| Crystal | Space group | System | Functional | Remark | Result |
|---|---|---|---|---|---|
| La₂ScZrP₄ | P2/m | on the lattice of Y2ScZrP4 | r2SCAN | - | mean nearest-neighbor separation 2.685 Å; average of the 6 shortest interatomic distances from the La site 2.861 Å |
| IrPt4Al5 | P4/m | - | r2SCAN | doubtful | electronic density of states near the Fermi level (within about 0.2 eV) 0.295 states/eV per atom |
| ordered AlP₀.₅Sb₀.₅ | R3m | - | GLLB-SC | - | theoretical Eg^dir 1.323 eV |
| ordered Ga₀.₂Al₀.₈As | I-4m2 | on the lattice of GaAl4P5 | r2SCAN | - | mean nearest-neighbor separation 2.370 Å; average of the 4 shortest interatomic distances from the As site 2.370 Å |
| alpha-Ge₃N₄ | - | +2.4% biaxial strain in the (11-20) plane | PET-OMat-S (machine-learned potential) | - | ΔE vs. the undeformed cell 14.55 meV atom⁻¹; mean biaxial stress (tension positive) 7.486 GPa |
| LiBeAs | P6₃/mmc | - | DD-RSH-CAM | - | theoretical Eg^dir 2.454 eV |
| SrAgGa | Imm2 | - | HSEsol | - | electronic density of states near the Fermi level (within about 0.2 eV) 0.398 states/eV per atom |
| ordered Cd₀.₂₅Hg₀.₅Zn₀.₂₅S | Cm | -0.5% uniaxial strain along [100] | r2SCAN | without LO-TO splitting | maximum zone-center phonon frequency (no LO-TO splitting) 314 cm-1 |
| AgAu₅Cd₂ | I4/mmm | on the lattice of AgAu5In2 | PBEsol | - | electronic density of states near the Fermi level (within about 0.2 eV) 0.306 states/eV per atom |
| La₂Ga₃Ge | Pmm2 | - | PET-MAD-S 1.6 (machine-learned potential) | without LO-TO splitting | maximum zone-center phonon frequency (no LO-TO splitting) 250 cm-1 |
| Ca2ZnO3 | Pnma | - | MACE-MPA-0+D3(BJ) (machine-learned potential) | - | G_Hill 59.22 GPa; VRH-averaged elastic modulus E 150.7 GPa; νH 0.273; longitudinal wave speed cL in a polycrystal 6.693 km/s; transverse acoustic velocity vT in polycrystalline form 3.743 km/s; Debye temperature derived from elastic moduli 532.1 K |
| CaAl₂Te₄ | P4/nbm | - | MACE-MPA-0 (machine-learned potential) | - | formation energy from the elements -0.8 eV per atom |
| Rb₂NbO₃F | I4mm | - | r2SCAN | doubtful: two programs disagree under PBEsol | lowest optical phonon frequency at Γ (imaginary shown as negative) -88.60 cm-1 |
| ordered Mg₂Sn₀.₅Si₀.₅O₄ | I-4 | - | PBEsol | - | lowest optical phonon frequency at Γ (imaginary shown as negative) 94.25 cm-1; average high-frequency dielectric constant 3.107; long-wavelength index of refraction (isotropic average) 1.763; double refraction (ne − no) 0.001 |
| WMoPt2 | I4/mmm | on the lattice of WMoRh2 | LAK | - | electronic density of states near the Fermi level (within about 0.2 eV) 0.803 states/eV per atom; avg. Fermi velocity vF 3.752 10⁵ m/s |
| VSe | P6₃/mmc | -1% uniaxial strain along [0001] | PBEsol | not the ground state | net spin moment 1.0 Bohr magnetons per atom |